{"formula": "4H-SiC", "case": "B–N complex (B_C–N_C), 4H polytype, charge +1, spin 1/2, on the hexagonal site of C and the quasi-cubic site of C, about C1 symmetry", "xc": "DD-PBE0 on HSE06 geometries", "combined contribution of all boron atoms to the net spin magnetisation [electrons]": 0.30, "combined contribution of all carbon atoms to the net spin magnetisation [electrons]": 0.50, "combined contribution of all nitrogen atoms to the net spin magnetisation [electrons]": 0.00, "combined contribution of all silicon atoms to the net spin magnetisation [electrons]": 0.20}
{"formula": "zinc-blende SiGe", "sg": "F-43m", "case": "B on Ge's site next to a vacancy of Si, an ordered alloy, charge 0, spin 1/2, about Cs symmetry", "xc": "DD-PBE0 on HSE06 geometries", "combined contribution of all boron atoms to the net spin magnetisation [electrons]": 0.00, "combined contribution of all germanium atoms to the net spin magnetisation [electrons]": 0.68, "combined contribution of all silicon atoms to the net spin magnetisation [electrons]": 0.32}
{"formula": "monoclinic HfO2", "sg": "P2_1/c, monoclinic", "case": "substitutional B impurity at the Hf site (B_Hf), spin-1 center in the +1 charge state, symmetry close to C1", "xc": "DD-PBE0 on HSE06 geometries", "remark": "a lower, rearranged state exists", "combined contribution of all boron atoms to the net spin magnetisation [electrons]": 0.00, "combined contribution of all hafnium atoms to the net spin magnetisation [electrons]": -0.05, "combined contribution of all oxygen atoms to the net spin magnetisation [electrons]": 2.05}
{"formula": "diamond cubic Si", "sg": "Fd-3m", "case": "B on Si's site next to Ga on Si's site, charge -1, spin 1/2, about C3v symmetry", "xc": "HSE06", "remark": "probably depends on the cell's size", "combined contribution of all boron atoms to the net spin magnetisation [electrons]": 0.24, "combined contribution of all gallium atoms to the net spin magnetisation [electrons]": 0.11, "combined contribution of all silicon atoms to the net spin magnetisation [electrons]": 0.65}
{"formula": "α-quartz SiO2", "case": "B–Ge complex (B_Si–Ge_Si), spin-1 center in the +1 charge state, symmetry close to C1", "xc": "DD-PBE0 on HSE06 geometries", "remark": "HSE06, which gave the structure, may spread the hole too far", "combined contribution of all boron atoms to the net spin magnetisation [electrons]": -0.04, "combined contribution of all germanium atoms to the net spin magnetisation [electrons]": 0.00, "combined contribution of all oxygen atoms to the net spin magnetisation [electrons]": 2.06, "combined contribution of all silicon atoms to the net spin magnetisation [electrons]": -0.01}
{"formula": "β-Si3N4", "sg": "P6_3/m, hexagonal", "case": "B–C complex (B_Si–C_N), net charge +1, electron spin 1/2, host N site with 3 bonds to Si averaging 1.73 Å, symmetry close to C1", "xc": "DD-PBE0 on HSE06 geometries", "combined contribution of all boron atoms to the net spin magnetisation [electrons]": 0.01, "combined contribution of all carbon atoms to the net spin magnetisation [electrons]": 0.75, "combined contribution of all nitrogen atoms to the net spin magnetisation [electrons]": 0.18, "combined contribution of all silicon atoms to the net spin magnetisation [electrons]": 0.06}
{"formula": "HfSiO4", "sg": "I41/amd", "case": "B on Si's site, charge +1, spin 1, about C2v symmetry", "xc": "HSE06", "remark": "a lower, rearranged state exists", "combined contribution of all boron atoms to the net spin magnetisation [electrons]": -0.03, "combined contribution of all hafnium atoms to the net spin magnetisation [electrons]": -0.03, "combined contribution of all oxygen atoms to the net spin magnetisation [electrons]": 2.06, "combined contribution of all silicon atoms to the net spin magnetisation [electrons]": 0.00}
{"formula": "h-BN", "sg": "P63/mmc", "case": "interstitial H, at the measured lattice, charge 0, spin 1/2, about C3v symmetry", "xc": "PBEsol on HSE06 geometries", "remark": "this charge is never the stable one", "combined contribution of all boron atoms to the net spin magnetisation [electrons]": 0.13, "combined contribution of all hydrogen atoms to the net spin magnetisation [electrons]": 0.39, "combined contribution of all nitrogen atoms to the net spin magnetisation [electrons]": 0.49}
{"formula": "GaN", "case": "substitutional B impurity at the Ga site (B_Ga), +1 charge state, S = 1/2, near-C3v symmetry", "xc": "r2SCAN on HSE06 geometries", "combined contribution of all boron atoms to the net spin magnetisation [electrons]": 0.00, "combined contribution of all gallium atoms to the net spin magnetisation [electrons]": -0.02, "combined contribution of all nitrogen atoms to the net spin magnetisation [electrons]": 1.02}
{"formula": "sinoite (Si2N2O)", "case": "B–H complex (B_Si–H_i), charge state -1, total spin 1/2, approximate point group C1", "xc": "HSE06", "remark": "this charge is never the stable one", "combined contribution of all boron atoms to the net spin magnetisation [electrons]": 0.00, "combined contribution of all hydrogen atoms to the net spin magnetisation [electrons]": 0.85, "combined contribution of all nitrogen atoms to the net spin magnetisation [electrons]": 0.08, "combined contribution of all oxygen atoms to the net spin magnetisation [electrons]": 0.06, "combined contribution of all silicon atoms to the net spin magnetisation [electrons]": 0.00}